Calculated properties

With hybrid DFT (HSE06), we obtain for the Y–O complex (Y_Al–O_i) in alpha-alumina [R-3c] (charge +1, spin 1/2, about C1 symmetry, nucleus: Y with 10 O at 2.02 to 3.05 Å, part of the defect, 2.45 Å from the atom with the most spin) (remark: the isotropic part lacks core polarization) an yttrium-89 principal hyperfine coupling closest to zero of 5.05 MHz, a ⁸⁹Y principal hyperfine coupling constant (intermediate in magnitude) of 5.27 MHz and a largest-magnitude principal component of A(⁸⁹Y) of 5.92 MHz. With r²SCAN+rVV10//rev-vdW-DF2, we obtain for the elementary step SiH3N(CH3)2* → SiH2N(CH3)2* + H* on NbSi2(10-12) (Si termination) with N(CH3)2 pre-adsorbed at 3.9 per nm² (1.53 nm² cell) (remark: the same calculation in rev-vdW-DF2 missed its lab check on clean surfaces' barriers; an adsorbed state may be short-lived; the layer rearranges into a higher form than its reference, and a lower one may exist; getting through the layer probably has a higher barrier; no saddle, as the path falls straight to the products; the top lies below the separated reactants or products) an energy barrier of the proposed pathway from the adsorbed reactant of -0.15 eV. With LAK on r²SCAN geometries, we obtain for an O atom (bonded to 2 Ga and 1 Zn; 3.21 Å from the defect) at interstitial H (charge -1; as H on metal; nearest metals Ga at 1.6 Å, Zn at 1.8 Å, Ga at 2.9 Å, Ga at 3.2 Å and Zn at 3.2 Å) in non-crystalline Ga-Zn oxide of metal composition Ga:Zn = 2:1 (remark: such values missed their lab check; a learned potential made the glass; usually not the lowest form at this charge) a C_Q(¹⁷O) of 5.59 MHz. Calculations on the In–Cr complex (In_Si–Cr_i) in silicon (in its lowest form at each charge) with hybrid DFT (HSE06) yield a lowest principal elastic dipole moment at charge +1 and E_F = E_v (positive sign: defect expands the lattice) of 7.5 eV, an intermediate principal value of the elastic dipole tensor (positive = expansive) for charge state +1, Fermi level at the VBM of 10.9 eV and a largest principal value of the elastic dipole tensor in charge state +1 with the Fermi level at the VBM (positive for lattice expansion) of 15.9 eV. Calculations on single Cs atom on free-standing ML 1T-ZrS2 with a top-bottom S vacancy pair at the shortest possible separation with rev-vdW-DF2 on r²SCAN+rVV10 geometries (remark: the same calculation in r2SCAN+rVV10 missed its lab check; the empty opening is metastable) yield an E_ads at the most favorable site, referenced to the isolated atom, positive for binding of 2.68 eV, a saddle-point energy for permeation relative to the free atom of 0.00 eV, a most favourable site energy, adatom on the perfect sheet taken as zero of 0.34 eV and a transition-state energy for passing through the sheet, relative to an adatom on the pristine sheet of 3.02 eV. Calculations on the Si–Zr complex (Si_Hf–Zr_Hf) in monoclinic hafnium oxide (charge -1, spin 1/2, about C1 symmetry, nucleus: O with 3 Hf at 2.05 to 2.15 Å, 2.75 Å from the atom with the most spin) with r²SCAN on HSE06 geometries (remark: in a test radical the isotropic part was over 25% off the all-electron value) yield an isotropic ¹⁷O hyperfine constant A_iso of -31.9 MHz and a uniaxial hyperfine constant b of the oxygen-17 nucleus (A∥ = a + 2b) of -2.95 MHz. With DFT-PBEsol, we obtain for substitutional Mn on Ru sites at the RuAl(110)/O-terminated α-quartz SiO2(0001) coincidence interface (one solute atom per 1.26 nm², matched at 10:6 surface cells, rotated by 0°, SiO2 strained by 1.1% and -1%) (remark: the same calculation in r2SCAN missed its lab check; an idealized interface, with no sites tried inside the SiO2; the partner has distorted; the interface was relaxed in a higher electronic state; the conductor would break within itself first; the fracture surfaces are metastable; the bare oxygen-rich face may have a lower form) a Rice-Wang strengthening energy per solute atom (positive = strengthening, negative = embrittling), solute remaining on the RuAl surface of 0.55 eV. With transition-state theory on RPBE with r²SCAN+rVV10's prefactor, we obtain for a single Ti atom adsorbed on W(100) (remark: the same calculation in r2SCAN+rVV10 missed its lab check on barriers) a surface-diffusion hop rate per path, lowest-barrier direction, 25 °C of 1.3e-06 s⁻¹, a surface-diffusion hop rate per path, lowest-barrier direction, 100 °C of 0.0073 s⁻¹, a surface-diffusion hop rate per path, lowest-barrier direction, 250 °C of 140 s⁻¹ and a surface-diffusion hop rate per path, lowest-barrier direction, 400 °C of 32000 s⁻¹. Calculations on P42/nmc tetragonal ZrO2 containing 9.38% lanthanum and 9.38% vanadium on the metal sites (stress-free, one quasi-random Zr26La3V3O64 cell) with DFT-PBEsol (remark: the same calculation in r2SCAN+rVV10 missed its lab check; the tetragonal cell is distorted, and is tetragonal only on average) yield an average low-frequency dielectric constant at constant strain of 36.7, an ε_min^S (static, smallest principal value) of 26.7, an intermediate principal static dielectric constant at constant strain of 37.6 and an ε_max^S (static, largest principal value) of 45.7. Calculations on intermediate 1 in the scission of the W-O bond of WO3 (cluster model WO2(OH)-OWO2OH) by H3PO4 in an aqueous medium (4 further explicit waters, etchant at 1 mol/L, a path on which the metal first binds the new group; at this point: with the bond whole and a new group other than water on the metal) with B3LYP-D4/C-PCM yield a W–O(leaving group) distance of 1.894 Å. With ωB97M-V/SMD//B3LYP-D4, we obtain for the H2PO4⁻-assisted Si–O hydrolysis step in the aqueous etching of SiO2 (modeled by the Si(OSiH3)3-OH cluster) (3 further explicit waters, etchant at 1 mol/L, associative path) (remark: this method missed its lab check; in ωB97M-V/SMD it lies below a neighboring minimum, so is no barrier from that side) a G(TS3, H transfer) − G(isolated reactants) at 25 °C of 54.5 kJ mol⁻¹. Calculations on an In atom (bonded to 5 O at 2.04 to 2.23 Å) (the lower in coupling of 2 such) in amorphous In-Zn oxide (In:Zn = 5:1) (defect-free, quenched sample 5) with LAK on r²SCAN geometries (remark: such values missed their lab check, which had only other elements; a learned potential made the glass) yield a ¹¹⁵In NMR quadrupolar coupling parameter C_Q of 63 MHz. With PBE0-D3(BJ)//ωB97X-D3(BJ), we obtain for the reactant complex of the gas-phase abstraction Sc(Me-amd)3 + OH → Sc(CH3NC(CH3)NCH2)(Me-amd)2 + H2O (doublet; Me-amd: N,N'-dimethylacetamidinate) (remark: not checked against measurements) an enthalpy minus the summed enthalpies of the isolated reactants, all at 298 K of -135.4 kJ mol⁻¹. Calculations on an N atom (in H7NSi3; bonded to 3 Si) of reacted trisilylamine (split into H7NSi3 (on N) and 2 × H (on Ga)) on pristine GaN (10-10) facet (coverage 1.01 per nm²) with PBEsol ΔSCF on r²SCAN+rVV10 geometries (remark: its lab check passed, but had no case like this; other products may be lower) yield a N 1s BE (vs. E_vac of the adsorbate-free surface, one-point calibration to experiment) of 403.31 eV and a N 1s core-level shift with respect to the substrate line of 1.23 eV. With r²SCAN+rVV10//rev-vdW-DF2, we obtain for Mo(acac)3* -> Mo(acac)2* + acac* on Mo(110), acac precoverage 1.1 per nm² (1.75 nm² cell, acac: acetylacetonate) (remark: the same calculation in rev-vdW-DF2 missed its lab check on clean surfaces' barriers; the barrier may be far too high, as the path may not begin at the reactant's lowest pose; the layer rearranges into a higher form than its reference, and a lower one may exist; close to its periodic image, so may depend on the cell's size; the search may have missed a lower arrangement of the layer; no saddle, and the path may rise further) a peak energy of the proposed reaction pathway with respect to the gaseous reactant of -5.88 eV. Calculations on C on Ge's site next to S on Ge's site in diamond-cubic Ge [Fd-3m] (net spin 1 μB at charge +1 and 0 μB at charge 0) with DFT (r2SCAN) (remark: such energies were too low in their lab check) yield a classical (Franck-Condon) emission energy for radiative electron capture at charge +1 of 0.28 eV, a vertical optical transition energy for electron ionization at q = 0 of 0.43 eV and a vertical photoionization energy for hole emission from charge state +1 of 0.17 eV.